DFT results

Ir1 Os1 Sb1 Te3 (space group P2_1) / r2SCAN meta-GGA / shear modulus G 93 GPa / Young's modulus 227 GPa